formula  symmetry  system  functional  remark  result
moly disilicide  I4/mmm, no. 139  antimony dopant on a molybdenum site (Sb_Mo)  r²SCAN  -  net Bader charge of antimony 0.10 e; magnetic moment on the Sb atom 0 Bohr magnetons; Ω_rel 13.8 Å^3; shortest antimony-silicon distance 2.77 Å; shortest antimony-molybdenum distance 3.17 Å
reaction Al(N(CH3)2)2(dmap)* → Al(N(CH3)2)2* + dmap* on Al-terminated NiAl(100)  -  dmap: 1-dimethylamino-2-propoxide  harmonic transition-state theory on r2SCAN+rVV10//rev-vdW-DF2  the same calculation in rev-vdW-DF2 missed its lab check on barriers  lg(k_fwd/s⁻¹) at 200 °C 8.0; lg(k_fwd/s⁻¹) at 300 °C 8.9; lg(k_fwd/s⁻¹) at 400 °C 9.6; log10 of the reverse reaction rate per site in s⁻¹ at unit coverages and 300 °C 6.0; log10 of the reaction probability per gas-surface collision at 300 °C 0.0
Ga2O3 (amorphous)  -  reaction Ga-O + H2S → Ga-SH + H-O of one molecule with one Ga-O bond, at one 1.88 Å bond picked as typical, with the attacked Ga bonded to 4 O, and the leaving O to 3 Ga at angles of 123° and 136° to the bond  r2SCAN+rVV10  a learned potential made the glass; other bonds change too; the molecule falls apart with no barrier; includes a lasting rearrangement of the glass  ZPE-corrected minus uncorrected reaction energy (both measured from the free gas and the empty glass) 0.20 eV
tetragonal P42/nmc phase of HfO2 with Mg on 3.12% of the cation sublattice, 1.56% of O sites vacant for charge compensation and a further 1.56% vacant without compensation  -  stress-free, one quasi-random Hf31MgO62 cell  r2SCAN+rVV10  not checked against measurements; the tetragonal cell is distorted, and is tetragonal only on average; the cell is held, and may deform if free  mean optical dielectric constant 4.86
baddeleyite-type hafnium dioxide  -  calcium dopant on a hafnium site next to a missing oxygen atom (Ca_Hf–V_O), charge -1, spin 1/2, on the O site with 3 Hf at a mean 2.08 Å, about C1 symmetry, nucleus: Ca with 6 O at 2.18 to 2.35 Å, part of the defect, 4.01 Å from the atom with the most spin  DD-PBE0 on HSE06 geometries  -  ⁴³Ca quadrupolar coupling constant C_Q -4.80 MHz; Voronoi spin population of the atom 0.125 electrons
bimolecular gas-phase addition step SiH2Cl2 + RuOF4 → Ru(SiH2ClO)ClF4  -  -  ωB97M-V//ωB97X-D3(BJ)  not checked against measurements; spin-contaminated; part of the path wasn't followed, so the barrier may be higher  enthalpic barrier at 298 K from infinitely separated reactants along the singlet reaction path 149.2 kJ mol⁻¹
amorphous SiO2 with a free OH density of 1.4 nm⁻²  -  etch step (*O)SiF3 + HCl(g) → *OH + SiClF3(g) (HCl breaking the last Si-O back bond; once the site has reacted with 2 HF), at the Si that starts bonded to F at 1.56, F at 1.57, F at 1.58 and O at 1.59 Å, whose 1.59 Å bond breaks, 1.45 nm² cell  RPBE//r2SCAN+rVV10  not checked against measurements; one patch of a glass that a learned potential made; one site of one small amorphous model; the surface is metastable, as it has a lower form  reactant adsorption energy (negative if bound) 0.05 eV; reaction energy from separated reactants to separated products 0.23 eV; E(separated products) − E(separated reactants) at the best site found 0.01 eV; relative energy of the adsorbed product state (separated reactants = 0) 0.42 eV; desorption energy of the gas-phase product -0.19 eV
a single Pt adatom on β-Si3N4(10-10) with 4.5 NH2 and 4.5 NH per nm²  -  unreacted with the surface  GGA-PBEsol  the same calculation in r2SCAN+rVV10 missed its lab check; an atom lies within the surface; the program warned about an electronic state  single-atom adsorption strength relative to the gas-phase atom (higher = more strongly bound) 3.37 eV
amorphous Ga-Zn oxide (Ga:Zn = 5:1)  -  Ga atom (bonded to 5 O; to 4 O without the defect; 2.59 Å from the defect) at interstitial H (charge -1; as a hydroxyl; nearest metals Ga at 2.4 Å, Ga at 2.6 Å, Zn at 2.6 Å, Ga at 2.7 Å and Zn at 2.9 Å)  LAK on r2SCAN geometries  such values missed their lab check; a learned potential made the glass; metals trap two of the electrons; includes a lasting rearrangement of the glass  ⁷¹Ga quadrupole coupling constant (C_Q) 26.8 MHz
Ca-substituted ZnO in the rocksalt structure (Ca cation-site fraction 41.7%)  -  stress-free, one quasi-random Zn28Ca20O48 cell  HSE06 on r2SCAN+rVV10 geometries  the same calculation in r2SCAN+rVV10 missed its lab check  energy referenced to the wurtzite polymorph 54.8 meV per formula unit
an extra Mn atom in amorphous Al2O3  -  mean over cells' lowest sites  r2SCAN+rVV10 on r2SCAN geometries  not checked against measurements; a learned potential made the glass  (3+/2+) defect level above the top of the valence band 0.63 eV
freestanding ZrO2 membrane with (101) faces and 6 cation layers, derived from the tetragonal P42/nmc polymorph  -  indexed on a 3.6 × 3.6 × 5.2 Å cell, bare, doped with 1 La for Zr and 1 interstitial H per 45 Å² cell, dopants in the outermost cation layer  r2SCAN+rVV10  not checked against measurements  mean change on doping in the bond vectors of cation layer 1, counted from the face near the dopants 0.35 Å; mean change on doping in the bond vectors of cation layer 2, counted from the face near the dopants 0.12 Å; mean change on doping in the bond vectors of cation layer 3, counted from the face near the dopants 0.04 Å; mean change on doping in the bond vectors of cation layer 4, counted from the face near the dopants 0.02 Å; mean change on doping in the bond vectors of cation layer 5, counted from the face near the dopants 0.02 Å; mean change on doping in the bond vectors of cation layer 6, counted from the face near the dopants 0.05 Å
hydroxylated wurtzite ZnO(0001), with 5.6 bridging OH per nm²  -  surface Zn atom (bonded to 4 O; 1.3 Å below the adsorbate-free surface's top heavy atom) beside intact adsorbed H2S, coverage 0.92 per nm²  r2SCAN ΔSCF on r2SCAN+rVV10 geometries  its lab check passed, but had no case like this; the slab has an unscreened polarization field; at best metastable, as a reacted form is lower; a bond of the surface opens  final-state (screening) contribution to the Zn 2p3/2 binding energy shift from the substrate line 0.21 eV
hafnon (hafnium orthosilicate)  -  phosphorus dopant on a silicon site next to a phosphorus dopant on a silicon site (P_Si–P_Si), charge +1, spin 1/2, about C1 symmetry, nucleus: O with 1 P at 1.61 Å and 2 Hf at 2.23 to 2.28 Å, 1.61 Å from the atom with the most spin  r2SCAN on HSE06 geometries  this charge is never the stable one  eQV_zz/h at the ¹⁷O nucleus -5.77 MHz; Voronoi spin population of the atom 0.021 electrons
zb-Al0.75Sc0.25N:Mg,Hf with Mg on 4.17% and Hf on 4.17% of cation sites  -  stress-free, one quasi-random Al32Sc12Hf2Mg2N48 cell  DFT-LDA  not checked against measurements  unit-cell parameter a 4.493 Å
HfZrO4  Pc  Ga on Hf's site next to a vacancy of O, polar orthorhombic phase, Hf and Zr in alternate (001) planes, charge +2, spin 1/2, on the O site with 2 Hf and 1 Zr at a mean 2.11 Å, about C1 symmetry, nucleus: O with 2 Zr at 2.13 to 2.45 Å and 2 Hf at 2.18 to 2.25 Å, 2.79 Å from the atom with the most spin  HSE  -  integrated p spin density inside the atomic PAW sphere 0.027 electrons
a free-standing (100) film of 6 cation layers cut from polar orthorhombic (Pca21) ZrO2  -  polar axis c, with 2 HF taken up on each face per 26 Å² cell  r2SCAN on r2SCAN+rVV10 geometries  not checked against measurements; the bare film is only metastable  integral adsorption energy per HF, starting from the uncovered film (negative for exothermic uptake) -1.939 eV
diamond cubic Si  Fd-3m  Bi on Si's site next to Zn on Si's site, charge 0, spin 1/2, about Cs symmetry, nucleus: Si with 4 Si at 2.35 to 2.36 Å, 3.76 Å from the atom with the most spin  HSE  probably depends on the cell's size; the isotropic part lacks core polarization  smallest-magnitude principal value of the ²⁹Si hyperfine tensor -6.52 MHz; ²⁹Si principal hyperfine coupling constant (intermediate in magnitude) -6.94 MHz; largest-magnitude principal value of the ²⁹Si hyperfine tensor -21.6 MHz
amorphous Ga-Zn mixed oxide with a molar Ga-to-Zn ratio of 1:5  -  O atom (bonded to 4 Zn at 1.88 to 2.07 Å), defect-free, quenched sample 7  r²SCAN  such values missed their lab check; a learned potential made the glass  ¹⁷O quadrupolar coupling constant C_Q 2.90 MHz; EFG asymmetry parameter η 0.57
near-interface O interstitial in Al2O3/Ge(001)  -  6.7 Å into the Ge from interface 2, the lower (001) face of Ge against Al2O3, bonded to 2 Ge at charge 0  HSE  one site in one model  net spin magnetic moment in charge state 0 0.00 Bohr magnetons; distance from the O atom to its nearest bonded neighbor, Ge, in the 0 charge state 1.763 Å; intrinsic atomic orbital (IAO) partial charge of O in charge state 0 -0.83 e
interstitial H near the interfaces of the Hf0.5Zr0.5O2/SiO2/Si(001) structure  -  0.7 Å into the amorphous SiO2 from interface 1, the upper (001) face of Si against SiO2, bonded to 2 Si at charge +1, bonded to 1 Si at charge -1  r²SCAN  one site in one model; not converged with the cell's size; its depth differs with its charge; the same calculation in HSE06 missed its lab check  energy of the +1/-1 charge transition level above the valence-band maximum of silicon 0.45 eV
the reaction CH4* → CH3* + H* on Si-terminated MnP-type RhSi(011) (axes b < a < c) precovered with 8.8 CH3 per nm²  -  1.58 nm² cell  optB88-vdW//rev-vdW-DF2  the same calculation in rev-vdW-DF2 missed its lab check on clean surfaces' barriers; the layer has a lower arrangement that the search missed; the barrier may be too high, as the path starts above the reactants' lowest state; counts from the reactant's rearranged layer; the top may be too high, as its layer is in a higher form than the reactant's; the search may have missed a lower arrangement of the layer; the barrier may be too low, as DFT didn't follow the whole path  transition-state energy relative to the gas-phase reactant 1.89 eV; change in transition-state energy from the clean surface, with both energies relative to the gas 0.82 eV
amorphous InGaZnO4  -  11 O atoms (those within 4 Å of the defect) at interstitial H (charge -1; as H on metal; nearest metals In at 1.8 Å, In at 2.2 Å, Zn at 2.4 Å, Ga at 3.1 Å and Ga at 3.3 Å)  r²SCAN  not checked against measurements; a learned potential made the glass; usually not the lowest form at this charge; includes a lasting rearrangement of the glass; without the cell's charged background, about 0.2 eV higher per unit of positive charge  initial-state contribution to the mean oxygen 1s binding-energy shift from the same atoms in the absence of the defect -0.14 eV
fluorinated bixbyite Y2O3(111) bearing 3.1 F per nm² in bridging sites  -  recoil ejection of O from the surface, kick along the outward normal to the O atom, which has 3 O-Y bonds to the surface and lies 0.55 Å below the highest atom, 1.94 nm² cell at 0 K  HSE06 on r2SCAN geometries  not checked against measurements  ΔE for removal of neutral O to infinity (all atoms frozen) 9.30 eV
amorphous In-Ga-Zn oxide (In:Ga:Zn = 1:3:6)  -  O atom (neighbours Zn at 1.90 Å (which has 4 O), Zn at 1.92 Å (4 O), Zn at 1.96 Å (4 O), Zn at 2.34 Å (4 O); 2.35 Å from the defect) at an O vacancy (charge 0; the missing O was bonded to 1 Ga and 3 Zn; nearest metals Zn at 1.5 Å, Ga at 1.6 Å, Zn at 2.0 Å, Zn at 2.7 Å and Zn at 3.5 Å)  r2SCAN with a full core hole  such values missed their lab check; a learned potential made the glass  O K-edge XAS onset shift vs. the same atom in the defect-free structure -0.19 eV; O K-edge absorption centroid shift relative to the same atom without the defect -0.20 eV
parallel bilayer WGe2N4, AbBcBbA BcCaCcB → AbBcBbA CaAbAaC sliding  -  sites lettered from the bottom, anions in capitals  rev-vdW-DF2  not checked against measurements  γ_DW (shear, Frenkel-Kontorova) 1.553 eV/nm; tensile domain-wall energy per unit length in the FK model 2.635 eV/nm; width of a tensile domain wall in the Frenkel–Kontorova model 10.95 nm
surface step CH3OH* + Cl* → CH3O* + HCl* on an Mo(110) slab carrying 5.3 preadsorbed Cl atoms per nm²  -  1.12 nm² cell  rev-vdW-DF2  not checked against measurements; the layer rearranges into a higher form than its reference, and a lower one may exist; an adsorbed state may be short-lived  reaction energy with each species adsorbed separately 0.69 eV
amorphous In-Ga-Zn-O (In:Ga:Zn = 2:1:2)  -  In atom (bonded to 5 O and 1 H; to 5 O without the defect; 2.22 Å from the defect) at interstitial H (charge -1; as H on metal; nearest metals In at 1.8 Å, In at 2.2 Å, Ga at 2.7 Å, Zn at 2.8 Å and Ga at 2.9 Å)  r²SCAN  not checked against measurements; a learned potential made the glass; usually not the lowest form at this charge; without the cell's charged background, about 0.2 eV higher per unit of positive charge; with the core hole its sign may differ  initial-state In 1s core-level shift (CLS) from the mean In binding energy in the defect-free film -0.12 eV; initial-state contribution to the In 1s binding energy shift, referenced to the same atom with no defect present -0.09 eV
zinc-blende GaAs  F-43m  interstitial Pt, charge +1, spin 1/2, about C1 symmetry, nucleus: As with 4 Ga at 2.45 to 2.46 Å, 3.77 Å from the atom with the most spin  HSE  the isotropic part lacks core polarization; in a test radical the isotropic part was over 25% off the all-electron value  isotropic hyperfine coupling to arsenic-75 23.5 MHz; axial component T of the As-75 hyperfine tensor (A∥ = a_iso + 2T) 6.28 MHz
Al(CH3)I* → AlI* + CH3* step on Al-terminated D0₂₃ ZrAl3(110)  -  -  optB88-vdW//rev-vdW-DF2  this method puts whole depositions too far uphill  reaction energy with each species adsorbed separately 0.36 eV
one HCl molecule on free-standing monolayer h-BN with a triangular 16-atom hole (ten B and six N) whose 12 rim atoms are replaced by O  -  the relaxed defect's two sides differ, and one is called the upper, at the transition state for passing through  HSE06-D3(BJ) on r2SCAN+rVV10 geometries  -  calculated occupied–unoccupied gap at the Brillouin-zone centre (112-atom periodic sheet) 6.04 eV
alpha-aluminium oxide  R-3c, no. 167  carbon dopant on an oxygen site next to a silicon dopant on an aluminum site (C_O–Si_Al), charge +2, spin 1/2, about C1 symmetry  PBEsol on HSE06 geometries  -  total net spin on aluminum atoms 0.10 electrons; total net spin on carbon atoms 0.64 electrons; total net spin on oxygen atoms 0.26 electrons; total net spin on silicon atoms 0.00 electrons